{"formula": "orthorhombic SnAl4Se7", "sg": "Pmn21, No. 31", "xc": "r2SCAN+rVV10 shifted to the HSE06 gap", "E_onset (direct absorption, α = 1/μm) [eV]": 3.31, "calculated absorption onset energy minus bandgap [eV]": 0.24, "E_onset (direct absorption, α = 10/μm) [eV]": 3.50, "direct optical absorption coefficient α at λ = 589 nm [per μm]": 0.00, "ideal solar cell efficiency η (thickness L = 0.5 μm, direct absorption) [%]": 2.1}
{"formula": "orthorhombic VRbF4", "sg": "Cmmm, No. 65", "xc": "r2SCAN+U shifted to the HSE06 gap", "E_onset (direct absorption, α = 1/μm) [eV]": 4.88, "calculated absorption onset energy minus bandgap [eV]": 1.31, "E_onset (direct absorption, α = 10/μm) [eV]": 4.95, "direct optical absorption coefficient α at λ = 589 nm [per μm]": 0.00, "ideal solar cell efficiency η (thickness L = 0.5 μm, direct absorption) [%]": 0.1}
{"formula": "orthorhombic K3HCl2", "sg": "Immm, No. 71", "xc": "r2SCAN+rVV10 shifted to the HSE06 gap", "E_onset (direct absorption, α = 1/μm) [eV]": 5.49, "calculated absorption onset energy minus bandgap [eV]": 0.28, "E_onset (direct absorption, α = 10/μm) [eV]": 5.55, "direct optical absorption coefficient α at λ = 589 nm [per μm]": 0.00, "ideal solar cell efficiency η (thickness L = 0.5 μm, direct absorption) [%]": 0.0}
{"formula": "monoclinic CaBaSiO4", "sg": "P21/m, No. 11", "xc": "r2SCAN shifted to the HSE06 gap", "E_onset (direct absorption, α = 1/μm) [eV]": 6.45, "calculated absorption onset energy minus bandgap [eV]": 0.21, "E_onset (direct absorption, α = 10/μm) [eV]": 7.21, "direct optical absorption coefficient α at λ = 589 nm [per μm]": 0.00, "ideal solar cell efficiency η (thickness L = 0.5 μm, direct absorption) [%]": 0.0}
{"formula": "cobaltkieserite (CoSO4·H2O)", "xc": "r2SCAN+U shifted to the HSE06 gap", "E_onset (direct absorption, α = 1/μm) [eV]": 5.07, "calculated absorption onset energy minus bandgap [eV]": 0.17, "E_onset (direct absorption, α = 10/μm) [eV]": 5.71, "direct optical absorption coefficient α at λ = 589 nm [per μm]": 0.00, "ideal solar cell efficiency η (thickness L = 0.5 μm, direct absorption) [%]": 0.0}
{"formula": "triclinic C9H8O4", "sg": "P-1, No. 2", "xc": "r2SCAN+rVV10 shifted to the HSE06 gap", "E_onset (direct absorption, α = 1/μm) [eV]": 4.71, "calculated absorption onset energy minus bandgap [eV]": 0.03, "E_onset (direct absorption, α = 10/μm) [eV]": 4.81, "direct optical absorption coefficient α at λ = 589 nm [per μm]": 0.00, "ideal solar cell efficiency η (thickness L = 0.5 μm, direct absorption) [%]": 0.0}
{"formula": "Li5Mn3Cr2O10", "sg": "P-1", "xc": "r2SCAN+U shifted to the HSE06 gap", "E_onset (direct absorption, α = 1/μm) [eV]": 2.86, "calculated absorption onset energy minus bandgap [eV]": 0.07, "E_onset (direct absorption, α = 10/μm) [eV]": 2.93, "direct optical absorption coefficient α at λ = 589 nm [per μm]": 0.00, "ideal solar cell efficiency η (thickness L = 0.5 μm, direct absorption) [%]": 6.0}
{"formula": "rhombohedral Rb3B12H12I", "sg": "R-3m, No. 166", "xc": "r2SCAN shifted to the HSE06 gap", "E_onset (direct absorption, α = 1/μm) [eV]": 5.93, "calculated absorption onset energy minus bandgap [eV]": 0.14, "E_onset (direct absorption, α = 10/μm) [eV]": 6.81, "direct optical absorption coefficient α at λ = 589 nm [per μm]": 0.00, "ideal solar cell efficiency η (thickness L = 0.5 μm, direct absorption) [%]": 0.0}